When the band of the umbrella of CH3 bonded to Si (3 modes per cell) at the reacting site after the step SiMe3Cl → SiMe3* + Cl* on Al$_2$O$_3$(0001) (α phase, bare surface) (1.4 nm² cell) is calculated with PBEsol (remark: such values missed their lab check in r2SCAN+rVV10; other bonds also changed, which the equation doesn't show; the product may have lower forms), the harmonic wavenumber (intensity-weighted mean) is 1203 cm-1. When the Al–F complex (AlHf–FO) in orthorhombic HfO$_2$ (hafnium oxide) (Pca2$_1$) (charge -1, spin 1/2, on the O site with 3 Hf at a mean 2.10 Å, about C1 symmetry, nucleus: Hf with 7 O at 2.06 to 2.27 Å, 3.46 Å from the atom with the most spin) is calculated with DD-PBE0 on HSE06 geometries (remark: this charge is never the stable one; the electron may be partly the host's own), the net spin on the atom (in its Voronoi cell) is 0.061 electrons. We ran HSE06 on nitrogen on the oxygen site near the interface of a-Al$_2$O$_3$ on a-InGa$_3$Zn$_2$O$_8$ (0.2 Å into the amorphous InGa3Zn2O8 from interface 1) (remark: one site in one model; the glass itself may hold the carrier; includes a wider rearrangement of the stack; this method missed its lab check) and found that its transition level above valence band of amorphous InGa3Zn2O8 (+2/0) is 2.30 eV. We ran one-shot HSE06 on r²SCAN+rVV10 orbitals and geometries on a free-standing (010) slab of polar orthorhombic (Pca21) ZrO$_2$ with 6 cation layers (polar axis c, 2×1 cell, bare, doped with 1 Al for Zr and 1 interstitial H per 54 Å² cell, dopants in the middle layers) (remark: not checked against measurements) and found that its solution energy (taking up corundum and H2O and giving off monoclinic ZrO2) is 0.567 eV per Al. We ran r²SCAN+rVV10 on an isolated slab with 6 metal-atom layers built from bulk P42/nmc Hf$_{0.5}$Zr$_{0.5}$O$_2$ in the (101) orientation (indexed on a 3.6 × 3.6 × 5.2 Å cell, Hf and Zr in alternate planes, 1×2 cell, bare, doped with 2 La for Hf and 1 O vacancy per 90 Å² cell, dopants in the outermost cation layer at the face with the lower vacuum level before doping) (remark: not checked against measurements) and found that its mean change on doping in the bond vectors of cation layer 1 (counted from the face with the higher vacuum level before doping) is 0.05 Å, its mean change on doping in the bond vectors of cation layer 2 (counted from the face with the higher vacuum level before doping) is 0.05 Å, its mean change on doping in the bond vectors of cation layer 3 (counted from the face with the higher vacuum level before doping) is 0.08 Å, its mean change on doping in the bond vectors of cation layer 4 (counted from the face with the higher vacuum level before doping) is 0.15 Å, its mean change on doping in the bond vectors of cation layer 5 (counted from the face with the higher vacuum level before doping) is 0.29 Å and its mean change on doping in the bond vectors of cation layer 6 (counted from the face with the higher vacuum level before doping) is 0.46 Å. When a substitutional W dopant (WGe) in Ge (germanium) (at the measured lattice, charge 0, spin 1, about Td symmetry, nucleus: Ge with 3 Ge at 2.45 Å and 1 W at 2.48 Å, 2.48 Å from the atom with the most spin, mean of 4 alike) is calculated with PBEsol on HSE06 geometries, the net spin on the atom (in its Voronoi cell) is 0.028 electrons. When the pre-reactive complex for the protonolysis reaction Ta(CH$_3$)$_3$Cl$_2$ + HBr → Ta(CH$_3$)$_2$BrCl$_2$ + CH$_4$ in the gas phase (singlet) is calculated with ωB97M-V//ωB97X-D3(BJ) (remark: not checked against measurements), the enthalpy at 298 K relative to the separated reactants is -10.8 kJ/mol. When the reaction MoCp(CO)(NO)* → Mo(CO)(NO)* + (Cp)* on Mo(111) is calculated with harmonic transition-state theory on rev-vdW-DF2 (remark: this method missed its lab check on barriers; DFT didn't follow the whole path), the log10 of the forward rate constant in s⁻¹ (200 °C) is 1.5, the log10 of the forward rate constant in s⁻¹ (300 °C) is 3.6, the log10 of the forward rate constant in s⁻¹ (400 °C) is 5.0 and the log10 of the backward rate constant in s⁻¹ (300 °C, per site at unit coverages) is 2.6. We ran ωB97M-V/SMD//B3LYP-D4 on aqueous-phase Si–Br bond breaking by F⁻ attack on a Si(SiH$_3$)$_3$–Br cluster representing silicon after halogen etching (2 further explicit waters, etchant at 1 mol/L, associative path) (remark: this method missed its lab check; the change with temperature is unreliable; rough, as its top isn't a saddle) and found that its Gibbs energy barrier at 80 °C (largest rise from the reactants or any minimum reached first) is 34.7 kJ/mol and its log10 of the Eyring rate per bond in s⁻¹ (80 °C, 1 mol/L of etchant) is 7.7. When a Si vacancy near the interface of SiO2 on relaxed Si0.25Ge0.75(001) (0.2 Å into the amorphous SiO2 from interface 1, at a site bonded to 2 O + 2 Si) is calculated with HSE06 (remark: one site in one model; one charge is only metastable; the defect moves or rebonds away from this site; includes a wider rearrangement of the stack; this method missed its lab check; includes rebonding), the vertical level above valence band of Si0.25Ge0.75 (charge -1 to 0) is -0.06 eV, the relaxation energy after the vertical transition (charge -1 to 0) is 1.03 eV and the mass-weighted displacement ΔQ between the charge states (0/-1) is 23.2 amu^½ Å. When the etch step (*O)3Si(OSi(CH3)3) + HF(g) + NH3(g) → (*O)2SiF(OSi(CH3)3) + *OH + NH3(g) (HF breaking the Si-O back bond, with NH3 as the proton's relay) on trimethylsilylated amorphous SiO$_2$ (2.1 OSi(CH3)3 nm⁻², 2.1 OH nm⁻²) (at the Si that starts bonded to O at 1.59, O at 1.61, O at 1.65 and O at 1.65 Å, whose 1.61 Å bond breaks, 1.45 nm² cell) is calculated with RPBE//r²SCAN+rVV10 (remark: not checked against measurements; a better way to the gas may need less; one patch of a glass that a learned potential made; one site of one small amorphous model), the desorption energy of the gaseous product is 0.26 eV. We ran HSE06 on r²SCAN geometries on a Ga atom (bonded to 4 O; 3.48 Å from the defect) at an O vacancy holding one H (charge -1; as H on metal; the missing O was bonded to 1 In and 2 Ga; nearest metals In at 1.9 Å, Ga at 2.0 Å, Ga at 2.8 Å, Ga at 3.5 Å and Ga at 3.6 Å) in amorphous oxide of In and Ga in the atomic ratio 1:5 (remark: such values missed their lab check; a learned potential made the glass; it may ionize in a larger cell; metals trap two of the electrons, and in HSE06 such forms are almost never as stable as charge +1) and found that its quadrupole coupling C_Q of ⁷¹Ga is -17.5 MHz.